First-principles data

P21/c-HfO$_2$, in-plane cell vectors of the polar phase's (111) plane scaled by -2% biaxial strain, own orientation of lowest energy / r2SCAN (remark: not checked against measurements; the monoclinic phase is strongly distorted) / mean static dielectric constant at fixed strain: 20.2 / static out-of-plane κ at fixed strain, long axis ≈55° and twofold axis ≈55° from the film normal, normal within its acute angle: 19.5 / average ion-clamped dielectric constant ε$_∞$: 4.54 / lowest principal static dielectric constant at constant strain: 14.5 / intermediate principal low-frequency dielectric constant at constant strain, ionic plus electronic: 19.9 / largest principal static dielectric constant at fixed strain: 26.2
AlN (space group P6$_3$mc), substitutional P on the N site at the (11$\bar{2}$0) prismatic stacking fault, R = 1/2[1$\bar{1}$01], q = 0 / r2SCAN / Bader charge of P at the site nearest the fault plane: -2.36 e / nearest-neighbour distance of P at the site closest to the fault plane: 2.169 Å / Bader charge of P far from the fault: -2.37 e / P nearest-neighbour distance far from the fault plane: 2.184 Å / relaxation volume far from the fault: 15.4 Å^3
amorphous In-Zn mixed oxide with a molar In-to-Zn ratio of 1:5, Zn atom (neighbours O at 1.97, 2.00 and 2.11 Å; nearest metal Zn at 2.48 Å; 1.69 Å from the defect) at an O vacancy (charge +1; the missing O was bonded to 1 In and 3 Zn; nearest metals Zn at 1.7 Å, Zn at 2.3 Å, Zn at 2.4 Å, In at 2.6 Å and Zn at 3.3 Å) / HSE06 on r²SCAN geometries (remark: not checked against measurements; a learned potential made the glass; the isotropic part lacks core polarization; this form is never the stable one in HSE06) / ⁶⁷Zn Fermi contact coupling constant: 275 MHz / ⁶⁷Zn hyperfine coupling A$_{xx}$ (smallest-magnitude principal value): 264 MHz / ⁶⁷Zn HFC tensor principal value of intermediate magnitude: 270 MHz / largest-magnitude ⁶⁷Zn A-tensor principal component: 290 MHz
dissociation of adsorbed cyclo[CH(SiH)CHCHCHCH] into adsorbed Cp and adsorbed SiH on Ru/Si-terminated CsCl-type RuSi(110) / harmonic transition-state theory on r²SCAN+rVV10//rev-vdW-DF2 (remark: the same calculation in rev-vdW-DF2 missed its lab check on barriers; the saddle has no imaginary mode on a rigid slab) / log10 k$_{fwd}$ (s⁻¹) at 200 °C: 5.3 / log10 k$_{fwd}$ (s⁻¹) at 300 °C: 6.7 / log10 k$_{fwd}$ (s⁻¹) at 400 °C: 7.6 / common logarithm of the rate constant of the back reaction in s⁻¹ per site, at 300 °C and unit coverages: 10.7
the reaction AlH(CH3)2Cl* → Al(CH3)2Cl* + H* on Al/Co-terminated CoAl(110) / rev-vdW-DF2 (remark: this method missed its lab check; the barrier may be too low, as DFT didn't follow the whole path) / E$_{TS}$ − E$_{IS}$, with the adsorbed reactant as initial state: 0.33 eV
pair of neutral K and Sn atoms in vacuum, zero of energy at infinitely separated atoms, lowest electronic state obtained / scalar-relativistic PBE0 (remark: not checked against measurements) / interaction potential at an internuclear distance of 0.25 Å: 9857.2 eV / interaction potential at an internuclear distance of 0.3 Å: 6542.0 eV / interaction potential at an internuclear distance of 0.35 Å: 4413.0 eV / interaction potential at an internuclear distance of 0.4 Å: 3100.5 eV / interaction potential at an internuclear distance of 0.45 Å: 2252.8 eV / interaction potential at an internuclear distance of 0.5 Å: 1685.1 eV
Ni$_2$Si (space group Pnma), oxygen trapped by the nickel vacancy, most stable Ni vacancy site, O with 2 Si and 2 Ni neighbors / RPBE on rescaled r²SCAN geometries (remark: not checked against measurements; includes the vacancy's move to another kind of site) / ZPE-uncorrected E$_{bind}$(O_i–vacancy) with attraction taken as positive: 1.08 eV / energy released when the vacancy captures an interstitial O atom (positive if exothermic, with r²SCAN zero-point correction): 1.07 eV
ZrB$_2$ (space group P6/mmm), Ru diffusion by exchange with a vacancy, occupying the Zr lattice site, associated with a missing Zr atom / HSE06 on r²SCAN geometries (remark: not checked against measurements; an upper bound; a hybrid on so coarse a k-mesh is unreliable in a metal; activation energies built on it missed their lab check) / in-plane migration barrier, (001) plane: 5.14 eV
an isolated pair of neutral Zn and Zr atoms, lowest electronic state found, classical scattering by the repulsive part of the potential, by centre-of-mass energy / scalar-relativistic ωB97M-V (remark: not checked against measurements) / transport cross section at 100 eV: 4.10 Å² / transport cross section at 300 eV: 2.51 Å² / transport cross section at 1000 eV: 1.40 Å² / transport cross section at 3000 eV: 0.747 Å²
gas-phase dissociative electron attachment e⁻ + PdCp(OH) → PdCp⁻ (rearranged) + OH / r²SCAN-D4//ωB97X-D3(BJ) (remark: not checked against measurements; a ground state's spin is unsure) / minimum energy thermochemically required for the reaction at 0 K: 1.70 eV
N$_2$H$_4$ on Cp-precovered Ru(0001) (1.3 Cp/nm²), A = 1.59 nm² / optB88-vdW//rev-vdW-DF2 (remark: the same calculation in rev-vdW-DF2 missed its lab check on clean surfaces) / energy of adsorption (negative = exothermic): -1.40 eV
gaseous CH2CO / PBE0-D3(BJ) / molecular dipole: 1.48 D / ε$_{HOMO}$: -7.14 eV / computed HOMO/LUMO gap, ΔE(H-L): 6.19 eV / zero-point vibrational energy (ZPVE): 83.3 kJ mol⁻¹ / S° at 298 K: 241 J/(mol K)
W(OH)Cl$_4$* → WOCl$_4$* + H* on the Si-terminated tetragonal WSi$_2$(112) surface / harmonic transition-state theory on r²SCAN+rVV10//rev-vdW-DF2 (remark: the same calculation in rev-vdW-DF2 missed its lab check on barriers; only an estimate, as no saddle converged) / common logarithm of the rate constant of the back reaction in s⁻¹ per site, at 300 °C and unit coverages: 1.7
an isolated pair of neutral Ti and Hf atoms, lowest electronic state found, relative to the separate atoms / scalar-relativistic PBE0 (remark: not checked against measurements; lacks spin-orbit coupling, which matters here) / interaction potential at an internuclear distance of 1.6 Å: 4.982 eV / interaction potential at an internuclear distance of 1.8 Å: 0.238 eV / interaction potential at an internuclear distance of 2 Å: -1.148 eV
aqueous reaction of HF with Si(NH2)3–NHSi(OH)3 (a molecular model of silicon nitride) to cleave the Si–N linkage, extra explicit waters: 3, etchant: 1 M, mechanism: associative / PBE0-D3(BJ)/SMD//B3LYP-D4 (remark: this method missed its lab check) / ΔG$_{RC}$ relative to isolated reactants (T = 25 °C): -17.2 kJ mol⁻¹ / G$_{rel}$ of the 1st TS (forming Si–F bond, 25 °C, zero at separated reactants): 10.0 kJ mol⁻¹ / free energy of intermediate 1 (adduct) at 25 °C with respect to the separated reactants: -47.4 kJ mol⁻¹ / Gibbs free energy of the second transition state (H transfer) relative to the separated reactants at 25 °C: -13.2 kJ mol⁻¹ / G(INT2, adduct) − G(separated reactants) at 25 °C: -32.8 kJ mol⁻¹ / free energy of the H-transfer transition state TS3 relative to the isolated reactants at 25 °C: -14.4 kJ mol⁻¹
amorphous Ga-Zn oxide (Ga:Zn = 1:2), Zn atom (bonded to 4 O; 3.96 Å from the defect) at an O vacancy holding two H (charge 0; as two H on metals; the missing O was bonded to 2 Ga and 1 Zn; nearest metals Ga at 1.8 Å, Zn at 2.0 Å, Zn at 2.5 Å, Zn at 2.6 Å and Zn at 3.5 Å) / r2SCAN (remark: such values missed their lab check; a learned potential made the glass; includes a lasting rearrangement of the glass) / zinc-67 quadrupolar coupling C_Q: 30.3 MHz / η$_Q$: 0.39
GaSb (space group F$\bar{4}$3m), Ge_Sb at the ISF on the (111) plane, q = -1 / r2SCAN (remark: not checked against measurements) / dopant segregation energy at the site closest to the fault plane, taken from the side of the polar fault with the lower dopant energy, negative values meaning segregation is favored: 0.063 eV / dopant segregation energy at the most favorable site near the fault, taken from the side of the polar fault with the lower dopant energy, negative values meaning segregation is favored: 0.036 eV
amorphous In-Ga mixed oxide with a molar In-to-Ga ratio of 3:1, Ga atom (bonded to 5 O at 1.89 to 2.18 Å), pristine structure from quench run 2 / LAK on r²SCAN geometries (remark: such values missed their lab check; a learned potential made the glass) / ⁷¹Ga quadrupolar coupling constant C_Q: -7.0 MHz
m-Hf$_{0.5}$Zr$_{0.5}$O$_2$ (space group P21/c) with substitutional Al at 6.25% and Si at 3.12% of cation sites plus charge-compensating vacancies at 1.56% of O sites, unstressed, disorder represented by a single Zr$_{15}$Hf$_{14}$Al$_2$SiO$_{63}$ quasirandom cell / r²SCAN+rVV10 / β: 99.1 deg / volume per cation: 34.37 Å^3
Ta substituting for Ni at the Σ3 (112)[1$\bar{1}$0] symmetric tilt grain boundary in NiAl with the CsCl structure, 0.80 nm² per solute atom / PBEsol (remark: not checked against measurements) / Rice-Wang strengthening energy per solute atom (positive = strengthening, negative = embrittling), solute left at its as-cleaved site: 0.25 eV
BiSbTe3 (space group P2/m), Zr on Bi's site, an ordered alloy, in the growth that favours it most, with chemical potentials relative to the elements of -2.74 eV for Zr and -0.34 eV for Bi / r²SCAN+rVV10 with HSE06 band edges + a hydrogenic model with r²SCAN's band mass (remark: an unsure finite-size correction; not checked against measurements) / ΔE$_f$(q = 0) with the Fermi energy at the VBM: 0.75 eV
amorphous InGaZnO$_4$ with a low mass density of 5.53 g cm⁻³, Zn atom (bonded to 4 O; 2.62 Å from the defect) at interstitial H (charge -1; as H on metal; nearest metals Ga at 1.6 Å, In at 2.5 Å, In at 2.5 Å, Zn at 2.6 Å and Ga at 2.6 Å) / r2SCAN (remark: not checked against measurements; a learned potential made the glass; usually not the lowest form at this charge; without the cell's charged background, about 0.2 eV higher per unit of positive charge; with the core hole its sign may differ) / initial-state ΔBE(Zn 1s) vs. the Zn mean in the defect-free film: 0.18 eV / initial-state ΔBE(Zn 1s) vs. the same atom without the defect: -0.50 eV
ionizing electron–CH$_3$CHF collision producing CHF + CH$_3$⁺ + 2e in the gas phase, parent molecule: 1-fluoroethyl radical / CCSD(T)//ωB97X-D3(BJ) (remark: not checked against measurements) / minimum energy thermochemically required for the reaction at 0 K: 13.50 eV
OH-terminated amorphous SiO$_2$ (4.1 OH nm⁻²), reaction [C4H9O3P]H* + Hf(OtBu)4 → [C4H9O3P]Hf(OtBu)3* + tBuOH (Hf(OtBu)4 = tetrakis(tert-butoxo)hafnium) at a full inhibitor layer of butylphosphonic acid (bound by BuPO3H2 + OH* → PC4H10O3* + H2O; 3.4 per nm²), less one molecule per cell,, at a gas pressure of 10 Pa, in a 1.45 nm² simulation cell / transition-state theory on optB88-vdW//r²SCAN+rVV10 (remark: not checked against measurements; a chelated product may be lower; an upper limit; one patch of a glass that a learned potential made; the slab has a lower form; with estimated vibrations) / log10(net TOF / s⁻¹) at 150 °C, without competing reactions: 4.1 / log10(net TOF / s⁻¹) at 250 °C, without competing reactions: 4.0 / log10(net TOF / s⁻¹) at 350 °C, without competing reactions: 4.0
OH-terminated amorphous Al$_2$O$_3$ (7.2 OH nm⁻²), inhibitor layer of hexafluoroacetylacetone (enol) (bound by Hhfac + OH* → C5HO2F6* + H2O), supercell area of 1.11 nm² / optB88-vdW//r²SCAN+rVV10 (remark: r2SCAN+rVV10 missed its lab check on layers' densities and losses; one patch of a glass that a learned potential made; the slab has a lower form) / mean reaction energy of the molecules added between 0 and 0.9 per nm²: -0.99 eV / mean reaction energy of the molecules added between 0.9 and 1.8 per nm²: -1.17 eV / mean reaction energy of the molecules added between 1.8 and 2.7 per nm²: -0.10 eV / mean reaction energy of the molecules added between 2.7 and 3.6 per nm²: 1.39 eV
gas-phase reaction In(vinyl)3 → InH(vinyl)2 + C2H2 / ωB97M-V//PBE0-D3(BJ) (remark: not checked against measurements) / single-step enthalpy barrier at 298 K: 223.0 kJ mol⁻¹ / single-step Gibbs free energy barrier at 298 K and 1 bar: 218 kJ mol⁻¹ / single-step Gibbs free energy barrier at 500 K and 1 bar: 213 kJ mol⁻¹ / single-step Gibbs free energy barrier at 700 K and 1 bar: 207 kJ mol⁻¹
bare Ru(0001) versus amorphous SiO2 with 4.1 OH per nm², initial uptake of (1,3-cyclohexadiene)(p-cymene)ruthenium after the inhibitor (dimethylamino)trimethylsilane (100 Pa; a full layer wherever it stays), precursor at 10 Pa / transition-state theory on rev-vdW-DF2//r²SCAN+rVV10 (no better than guessing on published processes) (remark: this method missed its lab check on sticking probabilities; first steps on ideal surfaces, not a film's selectivity; one patch of a glass that a learned potential made; the limits are for a further step that takes 1 s or no time; the slab has a lower form; this approach missed its lab check on selectivity; uptake on Ru(0001) is rough; uptake on SiO2 is rough) / lower bound on log10 of the ratio of uptake rates, Ru(0001) to SiO$_2$, at 150 °C: 20.4 / lower bound on log10 of the ratio of uptake rates, Ru(0001) to SiO$_2$, at 250 °C: 16.5 / upper limit of log10(R_Ru(0001)/R_SiO$_2$) for uptake at 150 °C: 23.7 / upper limit of log10(R_Ru(0001)/R_SiO$_2$) for uptake at 250 °C: 21.7
5-layer stack of WSe2 in AbA BcB CbC BcB CbC stacking, stacking listed bottom to top, anions in uppercase / HSE06-D3(BJ) on r²SCAN+rVV10 geometries (remark: not checked against measurements) / electrostatic potential step Δφ across the slab (vacuum above minus below): -44.9 mV / out-of-plane dipole moment per unit area P_2D (positive upward): -0.398 pC/m
the gas-phase reaction InH2(NHtBu) → InH2 + NHtBu / PBE0-D3(BJ) (remark: not checked against measurements) / BDE at 298 K: 283.8 kJ mol⁻¹ / entropy of reaction at 298 K and 1 bar: 172 J/(mol K)
interstitial H in amorphous In-Zn-O with an In/Zn atomic ratio of 1/2, 156-atom supercell, sample 7, E$_F$ at the CBM, referenced to ½H$_2$ / r2SCAN (remark: a learned potential made the glass; the activation energy is too high, to judge by measurements; a lower path may be missing) / sum of the lowest formation energy and the long-range migration barrier, charge +1: -0.09 eV
gas-phase reaction Ru(iPr-fmd)2 → Ru(iPr-fmd) + iPr-fmd, iPr-fmd: N,N'-diisopropylformamidinato / ωB97M(2)//PBE0-D3(BJ) (remark: not checked against measurements; a ground state's spin is unsure) / BDE at 298 K: 456.6 kJ mol⁻¹
ZrSiO$_4$ (space group I4$_1$/amd), substitutional Ir impurity at the Zr site ($\mathrm{Ir_{Zr}}$), optimal growth conditions for doping, Ir at -0.66 eV and Zr at -9.29 eV on a chemical-potential scale where the pure elements are 0 / r²SCAN with HSE06 band edges (remark: not checked against measurements) / E$_{form}$ (E$_F$ at midgap): 3.42 eV